compound & case & theory & remark & result \\
\hline
wurtzite-type AlN with scandium substituted on 50% of the cation sites & unstressed, one Al$_{24}$Sc$_{24}$N$_{48}$ SQS, +P to −P along the lowest unconstrained path located, 48 f.u. switched & r2SCAN+rVV10 & not checked against measurements; the saddle is unconfirmed & barrier height for polarization switching 12.8 meV per formula unit \\
polar Pca2₁ phase of HfO$_2$ with 6.25 cat.% Ce & (001) epitaxial film, biaxial strain of +2%, alloy modelled by one Hf$_{30}$Ce$_2$O$_{64}$ SQS, spatially uniform switching by oxygen transit through the metal planes, via Pbcm & r2SCAN & not checked against measurements & barrier height for polarization switching 188.8 meV per formula unit; energy of the switched state relative to the initial state, with the dopant sites unchanged -0.1 meV per formula unit; P$_{sp}$ (half the switching charge along c) 74.3 μC/cm² \\